DFT results

Zn2Ir3Y3Mg (space group No. 38)
functional: DFT-r2SCAN
volume: 19.4 Å³/atom

CuAgCo2 (11-20) surface (space group No. 160), thickness t = 7.8 Å
functional: r²SCAN+rVV10
density of states within about 0.2 eV of the Fermi level: 0.575 states/eV per atom
spin polarisation near the Fermi level: -43.89 %
largest spin moment on one atom: 2.115 μB

Ti4CoPt3Si4 (space group Pm), neutral Ti-on-Pt antisite (site 3 of 3), 24-atom cell
functional: BEEF-vdW
density of states within about 0.4 eV of the Fermi level: 0.661 states/eV per atom

Ga8Mn8PdCo15 (space group No. 216)
functional: optB88-vdW
density of states within about 0.4 eV of the Fermi level: 0.618 states/eV per atom
spin polarisation near the Fermi level: 61.30 %
largest spin moment on one atom: 2.758 μB

Cu2STe (space group I-42d)
functional: DFT-r2SCAN
lattice constant a: 5.500 Å
lattice constant c: 10.97 Å

HfZnN2 (space group No. 166)
functional: PET-OMat-S (machine-learned potential)
formation energy: -0.98 eV/atom

chromium disulfide (space group No. 160), neutral chromium vacancy defect, supercell size: 48 atoms
functional: rVV10
remark: doubtful: the moment doesn't fit the electron count, so bands are partly filled on this k-mesh
calculated gap between filled and empty levels: 0.000 eV

GaInSSe2 (space group No. 160)
functional: r²SCAN+D3(BJ)
hole mass (harmonic mean over directions): 0.548 m_e

BaSnNb2O8 (space group C2/m), (100) surface, 9.0 Å film
functional: DFT-HSE06
electron affinity: 4.10 eV

Bi2Mg2Sr (100) surface (space group No. 12), thickness t = 9.8 Å
functional: PBEsol+D3(BJ)
work function: 3.93 eV

InSnSb (space group P63mc), (11-20) surface, 4.2 Å film
functional: DFT-PBEsol
calculated band gap: 0.00 eV

SnPb2SSe2 (11-20) surface (space group No. 164), thickness t = 6.3 Å
functional: SG4
calculated band gap: 0.00 eV